formula & space group & case & theory & remark & result \\
\hline
ordered Mg0.5Cd0.25Zn0.25Se & I-42m, no. 121 & Cd vacancy (V_Cd) & r²SCAN+rVV10 with HSE06 band edges & - & unpaired-electron count n_unp at a net charge of +2 0.00; unpaired-electron count n_unp at a net charge of -1 1; unpaired-electron count n_unp at a net charge of -2 0.00 \\
diopside-type CaMgGe2O6 & - & substitutional N impurity at the O site (N_O), on the 8f position with (x, y, z) = (0.14, 0.03, 0.01) & r²SCAN with HSE06 band edges & - & (3+/1+) level relative to the valence band maximum 0.68 eV; (3+/1+) level's depth below the conduction band minimum 4.50 eV; (1+/0) level relative to the valence band maximum 1.61 eV; (1+/0) level's depth below the conduction band minimum 3.56 eV; (0/1-) level relative to the valence band maximum 2.11 eV; (0/1-) level's depth below the conduction band minimum 3.07 eV \\
monoclinic ZrO2 & P21/c & N on O's site next to Si on Zr's site & HSE06 & the host may rearrange around N_O–Si_Zr(+7); N_O–Si_Zr(+7) may not be converged & metastable (7+/6+) level relative to the valence band maximum 1.24 eV; metastable (7+/6+) level's depth below the conduction band minimum 3.97 eV \\
LiAlGe & F-43m & interstitial Al & HSE06 & further charges may be stable & (1+/0) level relative to the valence band maximum 0.40 eV; (1+/0) level's depth below the conduction band minimum 0.01 eV \\
Ga2S3 & R-3m & - & r²SCAN+rVV10 & - & first-neighbor distance r(Ga–S) 2.33 Å \\
BiInS3 & P21/m & S on In's site, in the growth that favours it most & r²SCAN+rVV10 with HSE06 band edges & - & formation energy for E_F in the middle of the band gap 1.55 eV \\
ordered Cd0.5Zn0.5Te & P-4m2, no. 115 & (001) surface, terminated by a half-occupied layer of Cd, with Te beneath & r²SCAN+rVV10 & - & mean of the two principal surface stresses (tension positive) 0.1 N/m \\
Pb9O4Br10 & P4/n, no. 85 & (110) surface, terminated by a half-occupied layer of Br, with PbBr beneath, from the bulk band edges & HSE06 & - & ionization potential 7.08 eV \\
Ag3P11 & Cm, no. 8 & substitutional N impurity at the P site (N_P), Wyckoff position 2a at (0.81, 0, 0.04), chemical potentials most favourable to the defect & r²SCAN with HSE06 band edges & - & formation energy for E_F in the middle of the band gap 1.33 eV \\
RbTmP4O12 & P2_1/c, no. 14 & Tm vacancy (V_Tm) & r²SCAN with HSE06 band edges & further charges may be stable & number of unpaired non-4f electrons (q = -1) 0.00; number of unpaired non-4f electrons (q = -2) 1; number of unpaired non-4f electrons (q = -3) 0.00 \\
SrTi2O5 & C2 & (100) surface, ending in O over TiO, from the bulk band edges & HSE06 & - & ionization potential 7.00 eV \\
perovskite LaTmO3 & - & substitutional Zr impurity at the La site (Zr_La), under the most favorable growth conditions for the defect & r²SCAN with HSE06 band edges & - & formation energy (charge +1, Fermi level at VBM) -2.82 eV; formation energy (charge 0, Fermi level at VBM) 2.12 eV; formation energy (charge -2, Fermi level at VBM) 12.61 eV; formation energy (charge -3, Fermi level at VBM) 18.34 eV \\
α-Al2O3 & R-3c, no. 167 & F–N defect pair (F_O–N_O) & PBE0 & F_O–N_O(+4) may not be converged; the host may rearrange around F_O–N_O(+4) & pairing energy (> 0 is attractive) for F_O^1+ + N_O^3+ ⇌ (F_O-N_O)^4+ -0.98 eV \\
Al4SnO7 & Pmn2_1, no. 31 & (210) surface, AlO3-terminated, with Al beneath & r²SCAN & - & surface energy 0.98 J/m^2 \\
Zr3SnO8 & I-42m & neutral Sn vacancy, Sn-rich & r²SCAN & Another defect let the crystal relax to a form that is 2 meV per atom lower, so the crystal is unstable at 0 K & unrelaxed defect formation energy 11.52 eV; variation of the total magnetic moment 2 μ_B \\
ScB12 & Fm-3m, no. 225 & (100) surface, terminated by 4 B, with 4 B beneath & r²SCAN & - & E_vac − E_F 5.07 eV \\
SrAgBiSe3 & P2_1/m, no. 11 & (10-1) surface, Sr-terminated, with Se beneath, from the bulk band edges & HSE06 & - & ionization potential 3.89 eV \\
CH10AlFN2O6P2 & Cmcm, no. 63 & O vacancy (V_O), Wyck. 16h, x/a = 0.08, y/b = 0.16, z/c = 0.57 & HSE06 & further charges may be stable & (2+/1+) level relative to the valence band maximum 1.73 eV; (2+/1+) level's depth below the conduction band minimum 5.60 eV; (1+/0) level relative to the valence band maximum 2.76 eV; (1+/0) level's depth below the conduction band minimum 4.58 eV \\
monoclinic YNbO4 & - & Y self-interstitial (Y_i), under the most favorable growth conditions for the defect & r²SCAN with HSE06 band edges & further charges may be stable & formation energy for E_F in the middle of the band gap 2.13 eV \\
ordered Ba1.5Sr1.5SbN & P6_3/mmc, no. 194 & substitutional O impurity at the Sb site (O_Sb), site 2a: 0 0 0 & r²SCAN+rVV10 with HSE06 band edges & - & PL FWHM (300 K, hole capture, initial charge 0) 0.34 eV \\
Ag2CrTe4 & Imma & (010) surface, ending in half a plane of Ag over Te & r²SCAN+rVV10 & - & mean of the two principal surface stresses (tension positive) -0.1 N/m \\
WMoSe2S2 & P-6m2 & F on Se's site & r²SCAN+rVV10 with HSE06 band edges & - & ZPL (h⁺ capture at q = 0) 0.88 eV; Franck–Condon shift for hole capture at charge 0 0.35 eV; mean phonon energy of the q → q + 1 hole-capture transition with q = 0 24 meV; Huang–Rhys factor (lower bound) for hole capture in the 0 charge state 14.7; classical barrier for nonradiative hole capture in charge state 0 0.20 eV; emission peak energy for radiative hole capture in charge state 0 0.53 eV \\
ZnCN2 & I-42d, no. 122 & substitutional Si impurity at the N site (Si_N) & r²SCAN with HSE06 band edges & further charges may be stable & unpaired-electron count n_unp at a net charge of +3 0.00; unpaired-electron count n_unp at a net charge of +1 0.00; unpaired-electron count n_unp at a net charge of 0 1; unpaired-electron count n_unp at a net charge of -1 0.00 \\
MgGa2S4 & R-3m, no. 166 & - & r²SCAN+rVV10 & - & energy above hull (E_hull) 10 meV/atom; E_coh per atom 3.96 eV/atom; crystal density 3.36 g/cc \\
Na2Te2O5 & C2/c, no. 15 & substitutional F impurity at the O site (F_O), at (0.15, 0.5, 0.25), Wyckoff 8f, defect E_form minimized over allowed chemical potentials & r²SCAN with HSE06 band edges & - & formation energy for E_F in the middle of the band gap 0.94 eV \\
NiTeSe4 & C2/m, no. 12 & - & r²SCAN+rVV10 & - & magnetization M 0.05 Bohr magnetons per atom \\
B33 TiNi & Cmcm & dilute Ir solute & r²SCAN & it replaces Ni & enthalpy of solution at saturation 0.29 eV; volume change 4.6 Å³ per solute atom \\
ordered Hf0.5Zr0.5O2 & Pc, no. 7 & Al–Mg defect pair (Al_Hf–Mg_Hf), ordered alloy & r²SCAN & the host may rearrange around Al_Hf–Mg_Hf(+1); a lower state of Al_Hf–Mg_Hf(+1) may be missing; the host may rearrange around Mg_Hf(+1); a lower state of Mg_Hf(+1) may be missing & pairing energy (> 0 is attractive) for Al_Hf^0 + Mg_Hf^1+ ⇌ (Al_Hf-Mg_Hf)^1+ 1.01 eV \\
RbTmO2 & R-3m, no. 166 & substitutional N impurity at the O site (N_O) & r²SCAN with HSE06 band edges & - & E_ZPL (electron capture, initial charge 0) 2.69 eV; d_FC (electron capture, initial charge state 0) 0.94 eV; average phonon energy for electron capture in charge state 0 42 meV; lower limit on the Huang–Rhys factor for electron capture by a center of charge 0 22.2; classical barrier for electron capture by multiphonon emission at a center of charge 0 0.82 eV; luminescence band maximum for radiative capture of an electron by the defect with charge 0 1.75 eV \\
GaN & - & Zn–Li defect pair (Zn_Ga–Li_i) & HSE06 & - & spin magnetic moment in the 0 charge state 0 μ_B \\
Rb2TbScTe4 & P2/m, no. 10 & substitutional Ce impurity at the Tb site (Ce_Tb), under the most favorable growth conditions for the defect & r²SCAN+rVV10 with HSE06 band edges & - & formation energy for E_F in the middle of the band gap 0.14 eV \\
FeP3O9 & Cc & (010) surface, ending in FeO over O, from the bulk band edges & HSE06 & - & ionization potential 10.41 eV \\